CdScAu2Si2 (cadmium scandium gold silicide) (P-6m2, hexagonal)
functional: PET-OMAD-S (machine-learned potential)
remark: without LO-TO splitting
top zone-centre optical mode: 327 cm-1

Ti-Ni-Al compound Ti2NiAl3 (R-3m, rhombohedral)
functional: r²SCAN
minimum optical phonon frequency ω_min at the Γ point (imaginary modes negative): 124.6 cm-1

Au-Cu-Zn compound AuCuZn (P3m1, trigonal)
functional: r2SCAN+SOC
remark: doubtful: it includes the strain energy of another functional's geometry
formation enthalpy: -0.11 eV/atom

SbPO2F6 (P-1, triclinic)
functional: rVV10
formation enthalpy: -2.30 eV/atom

Al7P3As4 (R3m, rhombohedral)
functional: r²SCAN
remark: doubtful: two programs disagree under PBEsol
unit cell dimension c: 67.81 Å

ordered GeSe0.5Te0.5 (I-42d, tetragonal)
functional: r²SCAN
formation enthalpy: 0.20 eV/atom

Ca2ZrO4 (calcium zirconium oxide) (Pbam, orthorhombic)
functional: rigid-ion Morse (force field)
minimum optical phonon frequency ω_min at the Γ point (imaginary modes negative): 93.93 cm-1

Ca-Cu-Au-Ga compound Ca4CuAu3Ga2 (Cm, monoclinic)
functional: PET-OMat-S (machine-learned potential)
formation enthalpy: -0.61 eV/atom